DFT results

the reaction RuCl2(CO)2* → RuCl2(CO)* + CO* on Al/Ru-terminated RuAl(110); rev-vdW-DF2 (remark: an earlier saddle may be higher); TS Ru···O distance (bond cleavage): 2.73 Å; magnitude of the imaginary frequency at the transition state in the rigid-slab approximation: 87 cm-1; net adsorbate charge at the transition state from Bader analysis: -2.21 e; ΔZPE‡ (forward): -0.01 eV
reaction Ru(chd)(CO)3* + O* → Ru(chd)(CO)2* + CO2* on Ru(10-15) precovered with 5.9 O per nm², 1.69 nm² cell, chd: 1,3-cyclohexadiene; rev-vdW-DF2 (remark: the barrier may be far too high, as the path may not begin at the reactant's lowest pose; the layer rearranges into a higher form than its reference, and a lower one may exist; the search may have missed a lower arrangement of the layer); TS Ru···O distance (bond cleavage): 2.93 Å; TS C···O distance (bond formation): 1.90 Å; magnitude of the imaginary frequency at the transition state in the rigid-slab approximation: 316 cm-1; net adsorbate charge at the transition state from Bader analysis: -1.16 e; ΔZPE‡ (forward): -0.03 eV